| compound | symmetry | case | functional | remark | result |
|---|---|---|---|---|---|
| zincblende gallium monoarsenide | - | S_As-Si_As pair, in its lowest form at each charge | DD-r²SCAN | - | relaxation volume (charge 0) -3.7 Å³; slope of the formation energy with tensile biaxial strain in the (001) plane (charge 0, minimum over orientations) 18 meV/%; slope of the formation energy with tensile biaxial strain in the (001) plane (charge 0, maximum over orientations) 24 meV/%; slope of the formation energy with tensile strain under uniaxial stress along [110] (charge 0, minimum over orientations) 8 meV/%; slope of the formation energy with tensile strain under uniaxial stress along [110] (charge 0, maximum over orientations) 12 meV/% |
| amorphous GaZnO_x (Ga/Zn = 5/1) | - | O atom (bonded to 3 Ga; 3.92 Å from the defect) at an O vacancy holding one H (charge -1; as H on metal; the missing O was bonded to 3 Ga and 1 Zn; nearest metals Ga at 1.6 Å, Ga at 1.7 Å, Ga at 2.3 Å, Zn at 2.6 Å and Ga at 3.4 Å) | r2SCAN | not checked against measurements; a learned potential made the glass; metals trap two of the electrons; without the cell's charged background, about 0.2 eV higher per unit of positive charge; with the core hole its sign may differ | initial-state O 1s binding-energy shift (relative to its element's mean in the defect-free film) 0.21 eV; initial-state O 1s binding-energy shift (relative to the same atom without the defect) -0.36 eV |
| InGaZnO4 | P2/m | Sn on Ga's site next to Zn on Ga's site, Ga and Zn ordered in rows, charge +1, spin 1/2, about C1 symmetry | PBEsol on HSE06 geometries | - | net spin on all the Ga atoms -0.01 electrons; net spin on all the In atoms 0.00 electrons; net spin on all the O atoms 0.91 electrons; net spin on all the Sn atoms 0.00 electrons; net spin on all the Zn atoms 0.10 electrons |
| alpha-Al2O3 | R-3c | Hf on Al's site next to Zn on Al's site, charge +1, spin 1/2, about C1 symmetry, nucleus: Zn with 6 O at 1.91 to 2.19 Å, part of the defect, 1.95 Å from the atom with the most spin | DD-PBE0 on HSE06 geometries | HSE06, which gave the structure, may spread the hole too far | quadrupole coupling eQVzz/h of ⁶⁷Zn 36.4 MHz; net spin on the atom (in its Voronoi cell) 0.099 electrons |
| amorphous In-Ga-Zn oxide (In:Ga:Zn = 2:3:1) | - | Ga atom (with a share of the trapped electrons; neighbours O at 1.84, 1.88 and 1.89 Å; nearest metal In at 2.63 Å; 4.05 Å from the defect) at interstitial H (charge -1; as a hydroxyl; nearest metals Zn at 2.3 Å, Zn at 2.4 Å, Ga at 2.5 Å, Ga at 2.6 Å and Zn at 2.7 Å) | r2SCAN | such values missed their lab check; a learned potential made the glass; metals trap two of the electrons, and in HSE06 such forms are almost never as stable as charge +1 | quadrupole coupling C_Q of ⁷¹Ga -16.7 MHz; field-gradient asymmetry η 0.26 |
| W | Im-3m | ordered alloy with Pd on 1 of 16 W sites, neutral W15Pd cell of symmetry Pm-3m, in tension along [100], other stresses relaxed | r2SCAN | - | distance between the W-W neighbours that the load stretches most (at 12.5% tensile strain) 3.659 Å; distance between the W-W neighbours that the load stretches most (at 15% tensile strain) 3.741 Å; distance between the W-W neighbours that the load stretches most (at 17.5% tensile strain) 3.797 Å |
| Ga_Al near the Al2O3/GaN(0001) interface | - | 2.8 Å into the amorphous Al2O3 from interface 1, the Ga face, (0001), of GaN against Al2O3, at a site bonded to 6 O | HISS | one site in one model; shallow levels aren't counted | stable charge across the gap of GaN 0.00 e |
| BN | P63/mmc | layered hexagonal structure, in shear on (10-10) along [-12-10], other stresses relaxed | optB88-vdW | the same calculation in r2SCAN+rVV10 missed its lab check; in r2SCAN+rVV10 an instability sets in before the peak | ideal shear strength (first peak of the true stress) 89.2 GPa |
| rutile (titanium(IV) oxide) | - | Mo_Ti, charge -1, spin 3/2, about D2h symmetry, nucleus: O with 3 Ti at 1.93 to 2.02 Å, 3.48 Å from the atom with the most spin, mean of 4 alike | DD-PBE0 on HSE06 geometries | - | isotropic ¹⁷O hyperfine coupling a -0.33 MHz; axial ¹⁷O hyperfine coupling b (A∥ = a + 2b) -0.23 MHz; net spin on the atom (in its Voronoi cell) 0.000 electrons |
| β-Si3N4 | P63/m | C on N's site next to a vacancy of N, on the N site with 3 Si neighbours at a mean 1.74 Å and the N site with 3 Si neighbours at a mean 1.74 Å, net spin 0 μB at charge -2 and 1 μB at charge -3 | HISS | the pair isn't bound at some charges; this method missed its lab check | transition level above valence band (-2/-3) 6.25 eV; transition level below conduction band (-2/-3) 0.37 eV |
| F_O in amorphous In-Ga-Zn-O (In:Ga:Zn = 4:1:1) | - | at an O site originally bonded to Ga at 1.85 Å, Ga at 1.87 Å, In at 2.13 Å | HSE06 | a learned potential made the glass; not checked against measurements; one site in one model | Fermi level, counted upwards from the conduction band minimum, at which the ion takes two electrons and parts into a neutral O vacancy and a distant ion (charge +1) 0.89 eV |
| cadmium-doped InAlP2 (P-4m2) containing 3.4×10²⁰ cm⁻³ of substitutional Cd_In (3.12% of that sublattice) | - | ordered alloy, periodic array of neutral dopants, at the undoped r2SCAN lattice, no spin-orbit coupling | LAK on r²SCAN geometries | not checked against measurements | Fermi level below the valence band edge (undoped host with as many holes in jellium) 0.141 eV |
| CH2CH* dissociation into CH2* and CH* on the Co/Si-terminated CoSi2(110) surface | - | - | optB88-vdW//rev-vdW-DF2 | the same calculation in rev-vdW-DF2 missed its lab check | activation barrier from the adsorbed reactant 1.14 eV |
| Rh(111) (clean surface) | - | ordered monolayer of the amine C8H19N (R-NH2 → RNH2*, R = octyl) | r²SCAN+rVV10 on rev-vdW-DF2 geometries | this kind of calculation missed its lab check | packing density with the lowest energy per molecule (out of 4.02, 4.6 and 5.36) 4.02 molecules/nm² |
| Ge(111), with one H on each top Ge atom | - | etch step (*Ge)SiH2Cl + HCl(g) → *GeH + SiH2Cl2(g) (HCl breaking the last Si-Ge back bond), 1.25 nm² cell | HSE06-D3(BJ)//r²SCAN+rVV10 with a CCSD(T) cluster correction | not checked against measurements | adsorption energy before reaction (negative if bound) -0.20 eV; reaction energy (from the separated reactants to the separated products) -0.39 eV; reaction energy (from the separated reactants to the adsorbed products, before desorption) -0.69 eV; desorption energy of the gaseous product 0.30 eV |
| adsorbate-free Ru (0001) facet | - | C atom (in C14H18Ru; bonded to 2 C and Ru, and to Ru of the surface) of reacted Ru(EtCp)2 (rearranged), coverage 0.99 per nm² | RPBE ΔSCF on r²SCAN+rVV10 geometries | its lab check passed, but had no case like this; other products may be lower | core-level C 1s binding energy (from the Fermi level, calibrated to one measured line) 283.84 eV |